{"formula": "TiSi2", "sg": "Cmcm", "case": "interstitial P, another low site, P takes a site of Si and pushes that atom out, P next to 3 Si and 4 Ti, host Si displaced off the lattice sites, 0.38 Å from the nearest ideal Si site", "xc": "r2SCAN+rVV10 on rescaled r2SCAN geometries", "remark": "not checked against measurements; the lowest interstitial has a host atom off its site, which may take a high barrier to reach", "energy relative to r2SCAN's most stable site (P next to 2 Si and 6 Ti, host Si displaced off the lattice sites), without zero-point energy [eV]": 0.07}
{"formula": "tantalum nitride", "sg": "P-62m", "case": "C_i, another low site, C takes a site of N and pushes that atom out, C next to 5 Ta, host N displaced off the lattice sites, 0.02 Å from the nearest ideal N site, displaced host atom 3.9 Å away", "xc": "r2SCAN+rVV10 on rescaled r2SCAN geometries", "remark": "not checked against measurements; the lowest interstitial has a host atom off its site, which may take a high barrier to reach", "energy relative to r2SCAN's most stable site (C next to 5 Ta, host N displaced off the lattice sites), without zero-point energy [eV]": 0.04}